Computed values

## ErGa (Cmcm)
r²SCAN+rVV10 results
current spin polarisation (positive for majority spin): 36 %
r.m.s. velocity on the Fermi surface: 4.38 10⁵ m/s
minimum plasma energy ħω_p over all directions: 2.83 eV
ρ$_{0λ}$: 19.3 10⁻¹⁶ Ω m²
resistivity × electron MFP, best axis: 14.6 10⁻¹⁶ Ω m²
product of bulk resistivity and mean free path along the least favourable axis: 27.4 10⁻¹⁶ Ω m²

## AgTe (Fm$\bar{3}$m)
r²SCAN+rVV10 results
current spin polarisation (positive for majority spin): 0.00 %
r.m.s. velocity on the Fermi surface: 9.81 10⁵ m/s
minimum plasma energy ħω_p over all directions: 7.26 eV
ρ$_{0λ}$: 9.3 10⁻¹⁶ Ω m²
resistivity × electron MFP, best axis: 9.3 10⁻¹⁶ Ω m²
product of bulk resistivity and mean free path along the least favourable axis: 9.3 10⁻¹⁶ Ω m²

## Mo$_{2}$N (I4$_{1}$/amd)
r2SCAN results
current spin polarisation (positive for majority spin): 0.00 %
minimum plasma energy ħω_p over all directions: 5.04 eV
ω$_{p}$ (maximum over directions): 5.34 eV
ρ$_{0λ}$: 8.3 10⁻¹⁶ Ω m²
resistivity × electron MFP, best axis: 8.0 10⁻¹⁶ Ω m²
product of bulk resistivity and mean free path along the least favourable axis: 8.9 10⁻¹⁶ Ω m²

## Cu$_{5}$Zn$_{4}$Al (P$\bar{3}$m1)
r2SCAN results
current spin polarisation (positive for majority spin): 0.00 %
minimum plasma energy ħω_p over all directions: 5.85 eV
ω$_{p}$ (maximum over directions): 7.95 eV
ρ$_{0λ}$: 10.2 10⁻¹⁶ Ω m²
resistivity × electron MFP, best axis: 8.8 10⁻¹⁶ Ω m²
product of bulk resistivity and mean free path along the least favourable axis: 15.4 10⁻¹⁶ Ω m²

## Pr2Co3Al9 (Cmcm)
r2SCAN results
current spin polarisation (positive for majority spin): 0.00 %
minimum plasma energy ħω_p over all directions: 1.74 eV
ω$_{p}$ (maximum over directions): 2.99 eV
ρ$_{0λ}$: 24.8 10⁻¹⁶ Ω m²
resistivity × electron MFP, best axis: 17.7 10⁻¹⁶ Ω m²
product of bulk resistivity and mean free path along the least favourable axis: 49.7 10⁻¹⁶ Ω m²

## AuGa (Pnma)
r²SCAN+rVV10 results
current spin polarisation (positive for majority spin): 0.00 %
r.m.s. velocity on the Fermi surface: 10.70 10⁵ m/s
minimum plasma energy ħω_p over all directions: 5.28 eV
ρ$_{0λ}$: 13.6 10⁻¹⁶ Ω m²
resistivity × electron MFP, best axis: 9.9 10⁻¹⁶ Ω m²
product of bulk resistivity and mean free path along the least favourable axis: 19.5 10⁻¹⁶ Ω m²

## Au$_{2}$SnSb (Pmn2$_{1}$)
r2SCAN results
current spin polarisation (positive for majority spin): 0.00 %
minimum plasma energy ħω_p over all directions: 3.35 eV
ω$_{p}$ (maximum over directions): 4.94 eV
ρ$_{0λ}$: 21.3 10⁻¹⁶ Ω m²
resistivity × electron MFP, best axis: 15.0 10⁻¹⁶ Ω m²
product of bulk resistivity and mean free path along the least favourable axis: 30.9 10⁻¹⁶ Ω m²

## Ni$_{3}$Ga$_{3}$Al (R3m)
r2SCAN results
current spin polarisation (positive for majority spin): 0.00 %
minimum plasma energy ħω_p over all directions: 5.34 eV
ω$_{p}$ (maximum over directions): 6.24 eV
ρ$_{0λ}$: 9.8 10⁻¹⁶ Ω m²
resistivity × electron MFP, best axis: 9.3 10⁻¹⁶ Ω m²
product of bulk resistivity and mean free path along the least favourable axis: 10.8 10⁻¹⁶ Ω m²

## A15 Mo$_{3}$Ge
r2SCAN results
current spin polarisation (positive for majority spin): 0.00 %
minimum plasma energy ħω_p over all directions: 5.77 eV
ω$_{p}$ (maximum over directions): 5.77 eV
ρ$_{0λ}$: 9.5 10⁻¹⁶ Ω m²
resistivity × electron MFP, best axis: 9.5 10⁻¹⁶ Ω m²
product of bulk resistivity and mean free path along the least favourable axis: 9.5 10⁻¹⁶ Ω m²

## Lu3Se4 (I4/mmm)
r²SCAN+rVV10 results
current spin polarisation (positive for majority spin): 0.00 %
r.m.s. velocity on the Fermi surface: 7.89 10⁵ m/s
minimum plasma energy ħω_p over all directions: 3.29 eV
ρ$_{0λ}$: 26.6 10⁻¹⁶ Ω m²
resistivity × electron MFP, best axis: 24.3 10⁻¹⁶ Ω m²
product of bulk resistivity and mean free path along the least favourable axis: 32.7 10⁻¹⁶ Ω m²

## KBa$_{3}$Hf$_{2}$Nb$_{2}$O$_{12}$ (R$\bar{3}$m)
r²SCAN+rVV10 results
current spin polarisation (positive for majority spin): 0.00 %
r.m.s. velocity on the Fermi surface: 3.97 10⁵ m/s
minimum plasma energy ħω_p over all directions: 0.16 eV
ρ$_{0λ}$: 64.8 10⁻¹⁶ Ω m²
resistivity × electron MFP, best axis: 43.4 10⁻¹⁶ Ω m²
ω$_{p}$,a: 2.13 eV

## KHf$_{2}$Zr$_{6}$As$_{4}$Te$_{8}$ (P$\bar{3}$m1)
r2SCAN results
current spin polarisation (positive for majority spin): 0.00 %
minimum plasma energy ħω_p over all directions: 0.24 eV
ω$_{p}$ (maximum over directions): 3.68 eV
ρ$_{0λ}$: 31.8 10⁻¹⁶ Ω m²
resistivity × electron MFP, best axis: 21.3 10⁻¹⁶ Ω m²
r.m.s. velocity on the Fermi surface: 5.50 10⁵ m/s

## NiBe (Pm$\bar{3}$m)
r2SCAN results
current spin polarisation (positive for majority spin): 0.00 %
minimum plasma energy ħω_p over all directions: 6.54 eV
ω$_{p}$ (maximum over directions): 6.54 eV
ρ$_{0λ}$: 7.6 10⁻¹⁶ Ω m²
resistivity × electron MFP, best axis: 7.6 10⁻¹⁶ Ω m²
product of bulk resistivity and mean free path along the least favourable axis: 7.6 10⁻¹⁶ Ω m²

## CsNi$_{2}$P$_{2}$ (I4/mmm)
r2SCAN results
current spin polarisation (positive for majority spin): 0.00 %
minimum plasma energy ħω_p over all directions: 1.12 eV
ω$_{p}$ (maximum over directions): 5.68 eV
ρ$_{0λ}$: 14.4 10⁻¹⁶ Ω m²
resistivity × electron MFP, best axis: 9.8 10⁻¹⁶ Ω m²
product of bulk resistivity and mean free path along the least favourable axis: 244.7 10⁻¹⁶ Ω m²

## CdTaS$_{2}$ (P6$_{3}$/mmc)
r2SCAN results
current spin polarisation (positive for majority spin): 0.00 %
minimum plasma energy ħω_p over all directions: 1.35 eV
ω$_{p}$ (maximum over directions): 4.79 eV
ρ$_{0λ}$: 17.1 10⁻¹⁶ Ω m²
resistivity × electron MFP, best axis: 11.9 10⁻¹⁶ Ω m²
product of bulk resistivity and mean free path along the least favourable axis: 141.7 10⁻¹⁶ Ω m²

## BaK₄Rb (P3̄m1)
r2SCAN results
current spin polarisation (positive for majority spin): -10 %
minimum plasma energy ħω_p over all directions: 1.17 eV
ω$_{p}$ (maximum over directions): 3.49 eV
ρ$_{0λ}$: 35.3 10⁻¹⁶ Ω m²
resistivity × electron MFP, best axis: 25.1 10⁻¹⁶ Ω m²
product of bulk resistivity and mean free path along the least favourable axis: 189.5 10⁻¹⁶ Ω m²

## Ni$_{2}$Ga$_{2}$Al (P$\bar{3}$m1)
r2SCAN results
current spin polarisation (positive for majority spin): 0.00 %
minimum plasma energy ħω_p over all directions: 4.96 eV
ω$_{p}$ (maximum over directions): 5.81 eV
ρ$_{0λ}$: 13.6 10⁻¹⁶ Ω m²
resistivity × electron MFP, best axis: 12.4 10⁻¹⁶ Ω m²
product of bulk resistivity and mean free path along the least favourable axis: 16.7 10⁻¹⁶ Ω m²

## PtGaO$_{2}$ (P6$_{3}$/mmc)
r2SCAN results
current spin polarisation (positive for majority spin): 0.00 %
minimum plasma energy ħω_p over all directions: 0.47 eV
ω$_{p}$ (maximum over directions): 5.56 eV
ρ$_{0λ}$: 22.9 10⁻¹⁶ Ω m²
resistivity × electron MFP, best axis: 15.3 10⁻¹⁶ Ω m²
r.m.s. velocity on the Fermi surface: 9.04 10⁵ m/s

## Na$_{3}$CaNb$_{4}$O$_{12}$ (Pm)
r²SCAN+rVV10 results
current spin polarisation (positive for majority spin): 0.00 %
r.m.s. velocity on the Fermi surface: 4.48 10⁵ m/s
minimum plasma energy ħω_p over all directions: 2.64 eV
ρ$_{0λ}$: 28.6 10⁻¹⁶ Ω m²
resistivity × electron MFP, best axis: 27.0 10⁻¹⁶ Ω m²
product of bulk resistivity and mean free path along the least favourable axis: 30.8 10⁻¹⁶ Ω m²

## Zr$_{5}$Cl$_{4}$ (P$\bar{3}$m1)
r2SCAN results
current spin polarisation (positive for majority spin): 0.00 %
minimum plasma energy ħω_p over all directions: 0.00 eV
ω$_{p}$ (maximum over directions): 2.63 eV
ρ$_{0λ}$: 37.5 10⁻¹⁶ Ω m²
resistivity × electron MFP, best axis: 25.0 10⁻¹⁶ Ω m²
r.m.s. velocity on the Fermi surface: 3.27 10⁵ m/s

## Ba$_{3}$Ta$_{4}$O$_{12}$ (Im$\bar{3}$m)
r2SCAN results
current spin polarisation (positive for majority spin): 0.00 %
minimum plasma energy ħω_p over all directions: 3.67 eV
ω$_{p}$ (maximum over directions): 3.67 eV
ρ$_{0λ}$: 22.8 10⁻¹⁶ Ω m²
resistivity × electron MFP, best axis: 22.8 10⁻¹⁶ Ω m²
product of bulk resistivity and mean free path along the least favourable axis: 22.8 10⁻¹⁶ Ω m²

## PdTe3 (R-3m)
r²SCAN+rVV10 results
current spin polarisation (positive for majority spin): 0.00 %
r.m.s. velocity on the Fermi surface: 10.13 10⁵ m/s
minimum plasma energy ħω_p over all directions: 7.20 eV
ρ$_{0λ}$: 9.1 10⁻¹⁶ Ω m²
resistivity × electron MFP, best axis: 7.7 10⁻¹⁶ Ω m²
product of bulk resistivity and mean free path along the least favourable axis: 10.0 10⁻¹⁶ Ω m²

## Ti3Al (P63/mmc)
r2SCAN results
current spin polarisation (positive for majority spin): 0.00 %
minimum plasma energy ħω_p over all directions: 1.64 eV
ω$_{p}$ (maximum over directions): 3.15 eV
ρ$_{0λ}$: 26.3 10⁻¹⁶ Ω m²
resistivity × electron MFP, best axis: 14.2 10⁻¹⁶ Ω m²
product of bulk resistivity and mean free path along the least favourable axis: 45.9 10⁻¹⁶ Ω m²

## HfZr2C2 (P-3m1)
r2SCAN results
current spin polarisation (positive for majority spin): 0.00 %
minimum plasma energy ħω_p over all directions: 2.25 eV
ω$_{p}$ (maximum over directions): 3.39 eV
ρ$_{0λ}$: 21.7 10⁻¹⁶ Ω m²
resistivity × electron MFP, best axis: 18.2 10⁻¹⁶ Ω m²
product of bulk resistivity and mean free path along the least favourable axis: 35.0 10⁻¹⁶ Ω m²